We ran r²SCAN with HSE06 band edges on an iron monovacancy in FePS (P21/c, #14) (growth conditions most conducive to defect formation) (remark: further charges may be stable) and found that its ΔH_f (E_F = E_VBM + E_g/2) is 2.66 eV.
We ran r²SCAN with HSE06 band edges on an oxygen monovacancy in K3ErSi3O10H2 (Pnma, #62) (8d (0.13, 0.02, 0.91), at the defect's most favourable chemical potentials) (remark: further charges may be stable) and found that its ΔH_f (E_F = E_VBM + E_g/2) is 1.96 eV.